Calculated properties

## Cs adatom on free-standing 1L 1H-MoSe2 with a V_Mo + 3V_Se defect complex of adjacent sites, cut from the upper face, adsorption site on approach from below
r2SCAN+rVV10 results
remark: this method missed its lab check
height relative to the layer mid-plane (negative below): -3.37 Å

## diamond-cubic Ge (Fd-3m, no. 227), substitutional rhenium, ground-state configuration in each charge state
DFT-r2SCAN results
relaxation volume in charge state 0: 0.4 Å3
biaxial strain coefficient of the defect formation energy ((001) plane, tensile positive), lowest value over all orientations, charge state 0: -8 meV/%
max. slope of formation energy vs. (001) biaxial tensile strain across orientational variants of the defect, charge 0: 8 meV/%
strain derivative of the defect formation energy for uniaxial stress along [110] (tensile strain positive), charge state 0, minimum over defect orientations: -4 meV/%
strain derivative of the defect formation energy for uniaxial stress along [110] (tensile strain positive), charge state 0, maximum over defect orientations: 4 meV/%

## α-quartz GeO2 (P3121, no. 152), complex formed by yttrium incorporated on the germanium sublattice and aluminum incorporated on the germanium sublattice, charge 0, atom: Y with 7 O at 2.05 to 2.64 Å, part of the defect
HSE06 ΔSCF on r2SCAN geometries results
remark: such values missed their lab check, which had only other elements
Y 3d XPS chemical shift vs. Y on the Ge site (q = -1): 1.54 eV

## AlP (aluminum phosphide) (F-43m, no. 216), interstitial Li atom at an intrinsic stacking fault (ISF) on (111), defect charge of +1
HSE06 on r2SCAN geometries (VASP) results
remark: not checked against measurements; uncertain by about 0.005 eV from the potential step across the fault
minimum segregation energy over sites in the planar fault, for the side of the polar fault on which the defect has the lower energy, negative if bound to the fault: 0.096 eV
dopant segregation energy at the most favorable site near the fault, taken from the side of the polar fault with the lower dopant energy, negative values meaning segregation is favored: 0.000 eV

## a Si dangling bond (backed by one Ge, one O and one Si) near the interface of HfO2/SiO2 on Si0.75Ge0.25(001) strained to Si, 0.6 Å into the Si0.75Ge0.25 from interface 1, the upper (001) face of Si0.75Ge0.25 against SiO2, total charge 0, reaction: Si-F → bare Si + F in a nearby bond
HISS + transition-state theory with a kT/h prefactor results
remark: one path at one site in one model; more than one step, with one saddle converged; a lower spin state wasn't relaxed; not checked against measurements
log10 of the forward rate in s⁻¹ at 125 °C: -27.5
log10 of the forward rate in s⁻¹ at 400 °C: -10.7
common logarithm of the reverse rate per second at 125 °C: 3.9
common logarithm of the reverse rate per second at 400 °C: 7.8

## α-cristobalite SiO2(101) with 4.9 single silanols per nm², reaction O-Cu(acac)* + H2O → O-Cu(OH)* + Hacac (co-reactant's ligand exchange; following O-H* + Cu(acac)2 → O-Cu(acac)* + Hacac; the grafted Cu is bonded to one O of the surface), 1.63 nm² cell
HSE06-D3(BJ)//r2SCAN+rVV10 results
remark: r2SCAN+rVV10 missed its lab check on barriers; a higher saddle may lie on the way; the saddle may be that of another motion
ΔE‡ (from the adsorbed state): 1.21 eV
energy of the transition state above the separated reactants: 0.31 eV
Eb,rev referenced to the adsorbed products: 0.08 eV
overall barrier height, largest energy difference between any state and a later, higher one, counting desorption: 1.89 eV

## zircon-type ZrSiO4, complex formed by a missing oxygen atom and phosphorus incorporated on the silicon sublattice, charge 0, spin 1/2, about Cs symmetry, nucleus: Si with 4 O at 1.63 Å, 3.62 Å from the atom with the most spin
DFT-HSE06 results
remark: the isotropic part lacks core polarization
²⁹Si isotropic hf coupling (Axx + Ayy + Azz)/3: -28.9 MHz
b(²⁹Si) (A∥ = a + 2b): -0.86 MHz

## clean (1-102) face of α-phase Al2O3, etch step *Al + *OH + HCl(g) → *Al-Cl + H2O(g) (HCl turning OH into H2O; once the site has reacted with 1 HCl), lateral cell size: 1.22 nm²
RPBE//r2SCAN+rVV10 results
remark: not checked against measurements; a higher saddle may lie on the way; includes a rearrangement after desorption; the saddle covers only a later part of the step
overall activation barrier including desorption (largest uphill energy difference from any state to a later one): 0.88 eV

## As substituting for one Si atom in the top layer of the Co/Si-terminated CoSi2(110) surface
r2SCAN+rVV10 on rescaled rev-vdW-DF2 geometries results
remark: the same calculation in rev-vdW-DF2 missed its lab check on pure metals
E_subst for As replacing Si, with μ(As) = E(AsH3, gas) − (3/2)E(H2, gas) and μ(Si) = E(solid Si) per atom: -1.04 eV
energy change on moving the impurity to this site from an equivalent site 3.8 Å below the surface: -1.19 eV

## Si2H6 adsorbed on Si-terminated tetragonal WSi2(112) precovered with 6.4 Br per nm², 1.24 nm² cell
rev-vdW-DF2 results
remark: this method missed its lab check on clean surfaces; the surface itself rearranges; the layer has a lower arrangement that the search missed
chemisorption or physisorption energy (negative if bound): -0.34 eV
adsorption energy penalty vs. the clean surface (positive = weaker binding): 0.05 eV

## gaseous SiH2(NiPr2), name: (diisopropylamido)dihydridosilicon
binary-encounter-Bethe (BEB) theory on G0W0 levels//ωB97X-D3(BJ) results
remark: not checked against measurements
Maxwellian-averaged ionization rate coefficient at an electron temperature of 2 eV: 9.1e-16 m³/s
Maxwellian-averaged ionization rate coefficient at an electron temperature of 3 eV: 5.9e-15 m³/s
Maxwellian-averaged ionization rate coefficient at an electron temperature of 5 eV: 3.5e-14 m³/s
Maxwellian-averaged ionization rate coefficient at an electron temperature of 10 eV: 1.7e-13 m³/s

## amorphous GaZnO_x (Ga/Zn = 5/1), H atom (of a hydroxyl; nearest O at 1.009 and 1.60 Å; its O has Ga at 1.87 Å (which has 4 O), Ga at 1.91 Å (4 O)) at interstitial H (charge +1; as a hydroxyl; nearest metals Ga at 2.4 Å, Ga at 2.5 Å, Ga at 2.5 Å, Zn at 3.0 Å and Ga at 3.1 Å)
HSE06 on r2SCAN geometries results
remark: such values missed their lab check, which had only other elements; a learned potential made the glass
²H quadrupole coupling constant C_Q: 0.172 MHz
quadrupolar asymmetry parameter ηQ: 0.08

## amorphous indium gallium zinc oxide with an atomic ratio of In:Ga:Zn = 5:1:6, O atom (of a hydroxyl; neighbours In at 2.18 Å (which has 5 O), In at 2.26 Å (6 O), In at 2.26 Å (6 O); H at 1.032 Å; 1.03 Å from the defect) at interstitial H (charge +1; as a hydroxyl; nearest metals In at 2.4 Å, Zn at 2.5 Å, In at 2.6 Å, In at 2.7 Å and In at 3.0 Å), 1 eV smearing, energy calibration from the experimental ZnO peak position
r2SCAN with a full core hole results
remark: not checked against measurements; a learned potential made the glass
O K-edge absorption intensity at the top of peak 1 of 4 (as a cross section): 0.58 Mb
cross section at the 2nd of 4 maxima in the O K-edge NEXAFS: 0.64 Mb
O K-edge absorption cross section at the 3rd of 4 peaks: 1.19 Mb
σ_peak (O K-edge, peak 4 of 4): 0.40 Mb

## molybdenite (MoS2) (P63/mmc, no. 194), complex formed by titanium incorporated on the molybdenum sublattice and oxygen incorporated on the sulfur sublattice, 2H polytype, at the measured lattice, charge 0, atom: Mo with 1 O at 2.05 Å and 5 S at 2.39 to 2.41 Å, 2.0 Å from the defect
r2SCAN ΔSCF results
remark: such values missed their lab check, which had only other elements
ΔBE(Mo 3d) vs. defect-free bulk: -0.04 eV
Mo 3d initial-state CLS vs. defect-free bulk: 0.04 eV
final-state contribution to the Mo 3d core-level shift relative to the perfect crystal: -0.08 eV

## 2H-WSe2 (P63/mmc, no. 194), complex formed by a missing tungsten atom and phosphorus incorporated on the selenium sublattice, 2H polytype, lattice fixed to experiment, defect charge -1, point group Cs
DFT-HSE06 results
remark: the ground state's spin is unsure
bond length r(P–Se) in the defect centre: 2.309 Å

## Ag substituting for one Ru atom in the first layer of the Ru(10-11) surface
r2SCAN+rVV10 on rescaled rev-vdW-DF2 geometries results
remark: the same calculation in rev-vdW-DF2 missed its lab check on pure metals
E_f(Ag_Ru) with respect to solid Ag and Ru: -0.01 eV
energy change on moving the impurity to this site from an equivalent site 4.4 Å below the surface: -1.86 eV